At the r²SCAN+SOC level, holes in CdSnSbAs (I212121) (remark: The undoped crystal's own electrons and holes change the coefficient by 10 μV/K or more up to 10¹⁹ per cm³ at 300 K, up to 10¹⁹ at 600 K and up to 10²⁰ at 900 K, and the second set's often at heavier doping and lower temperature too. Those values, of which some even have their sign reversed, hang on the gap, and on giving electrons and holes the same relaxation time. r2SCAN usually makes a gap too narrow. HSE06 gives these bands a gap of 0.01 eV) shows a Seebeck coefficient at 300 K (doping 1e+18 per cm³) of -17 μV/K, a Seebeck coefficient at 300 K (doping 1e+19 per cm³) of 171 μV/K, a Seebeck coefficient at 300 K (doping 1e+20 per cm³) of 83 μV/K and a Seebeck coefficient at 300 K (doping 1e+21 per cm³) of 33 μV/K. At the r²SCAN level, BaSn<sub>2</sub> (#164) (remark: without LO-TO splitting) shows a highest zone-center phonon frequency of 156 cm⁻¹. At the r²SCAN level, GeSiON<sub>2</sub> (#8) shows a largest shear thickness coupling k2 of 1.5 %, a largest clamped film e31f of 0.38 C/m² and a largest harvesting figure of 2.6 GPa. According to HSE06, CaZn<sub>2</sub>Ti<sub>2</sub>O<sub>7</sub> (#44) has an electronic permittivity of 4.14, a refractive index of 2.03, a birefringence of 0.142, a reflectance below the gap of 0.116 and an electronic polarisability of 17.2 Å³ per formula unit.